DFT results

rev-vdW-DF2 predicts that CCHC(O)CHC* on Ru(0001) has a shortest bond from adsorbate C to surface Ru of 2.02 Å, a shortest bond from adsorbate O to surface Ru of 2.18 Å, a longest C-C bond length within the adsorbate of 1.48 Å, a C-H bond length within the adsorbate of 1.09 Å and a C-O bond length within the adsorbate of 1.31 Å.